We ran DFT (r2SCAN) on La5Ge3As in P63/mcm and found that its crystallographic density Dx is 6.12 g/cm3, its energy relative to competing phases is 125 meV atom⁻¹, its cohesive energy is 4.84 eV atom⁻¹ and its total density of states (TDOS) at EF is 0.05 per eV per atom. When Ag2PdI6 (silver palladium iodide) in P-31m is calculated with r2SCAN+rVV10, the crystallographic density Dx is 6.40 g/cm3, the energy relative to competing phases is 57 meV atom⁻¹ and the cohesive energy is 2.32 eV atom⁻¹. We ran r2SCAN+U on NiTiSiO5 in Cc and found that its crystallographic density Dx is 3.98 g/cm3. We ran DFT (r2SCAN) on MgCN2 in P63/mmc and found that its crystallographic density Dx is 2.46 g/cm3 and its cohesive energy is 5.48 eV atom⁻¹. When NbIrSi (niobium iridium silicide) in Pnma is calculated with DFT (r2SCAN), the crystallographic density Dx is 11.72 g/cm3, the energy relative to competing phases is -211 meV atom⁻¹, the cohesive energy is 7.01 eV atom⁻¹ and the total density of states (TDOS) at EF is 0.19 per eV per atom. When GdTcO4I2 in I-4m2 is calculated with r2SCAN+rVV10, the crystallographic density Dx is 4.88 g/cm3, the energy relative to competing phases is 102 meV atom⁻¹ and the cohesive energy is 4.97 eV atom⁻¹. We ran DFT (r2SCAN) on CsRu(PO4)2 in P-3c1 and found that its crystallographic density Dx is 3.78 g/cm3, its energy relative to competing phases is -12 meV atom⁻¹ and its cohesive energy is 5.04 eV atom⁻¹. We ran DFT-PBE on KNa3WO5 in C2/m and found that its crystallographic density Dx is 4.04 g/cm3, its energy relative to competing phases is -17 meV atom⁻¹ and its cohesive energy is 4.80 eV atom⁻¹. When CsCl in I4/mmm is calculated with DFT-PBE, the crystallographic density Dx is 2.05 g/cm3, the energy relative to competing phases is 50 meV atom⁻¹ and the cohesive energy is 3.03 eV atom⁻¹. When CsCl (Pm-3m) is measured, the density is 3.988 g/cm³ (single crystal, 298 K) and the cohesive energy is 3.35 eV per atom (from formation heats). When CaB2C4 in I4/mmm is calculated with DFT (r2SCAN), the crystallographic density Dx is 3.47 g/cm3, the energy relative to competing phases is 449 meV atom⁻¹, the cohesive energy is 6.29 eV atom⁻¹ and the total density of states (TDOS) at EF is 0.06 per eV per atom. We ran DFT (r2SCAN) on Ba2SrV2O8 (barium strontium vanadium oxide) in P21/m and found that its crystallographic density Dx is 4.97 g/cm3, its energy relative to competing phases is 4 meV atom⁻¹ and its cohesive energy is 6.05 eV atom⁻¹. We ran DFT (r2SCAN) on In2IrO6 (indium iridium oxide) in P42/mnm and found that its crystallographic density Dx is 7.79 g/cm3 and its cohesive energy is 4.50 eV atom⁻¹. We ran r2SCAN+U on La2NiMnO6 (lanthanum nickel manganese oxide) in Fm-3m and found that its crystallographic density Dx is 7.05 g/cm3 and its energy relative to competing phases is 34 meV atom⁻¹. We ran r2SCAN+U on Li3FeO4 (lithium iron oxide) in C2 and found that its crystallographic density Dx is 3.44 g/cm3 and its energy relative to competing phases is 121 meV atom⁻¹. We ran DFT (r2SCAN) on RbIrF8 in C2 and found that its crystallographic density Dx is 4.55 g/cm3, its energy relative to competing phases is 17 meV atom⁻¹ and its cohesive energy is 3.22 eV atom⁻¹. We ran DFT-PBE on Li2HgPd2O4 (lithium mercury palladium oxide) in C2/m and found that its crystallographic density Dx is 6.83 g/cm3, its energy relative to competing phases is 66 meV atom⁻¹ and its cohesive energy is 3.49 eV atom⁻¹.